First-principles data

Within r2SCAN + defect scattering theory, the rearranged defect that replaces one Al with C in cubic platinum dialuminide in Fm-3m, #225 (remark: not checked against measurements; less reliable, as a host atom has left its site) is found to have a specific residual resistivity (dilute limit) of 14.8 μΩ cm per at.%. Within rev-vdW-DF2//r2SCAN+rVV10, the reaction CCTBA → CO* + C11H10Co2O5* (dissociative adsorption) on pristine Mo(110) surface (A = 1.12 nm² per surface cell) (remark: r2SCAN+rVV10 missed its lab check on barriers; a lower path may exist; the saddle may be that of another motion) is found to have an Ea from the adsorbed state of 0.51 eV, an energy of the transition state above the separated reactants of -4.90 eV and a barrier for the reverse reaction of 0.20 eV.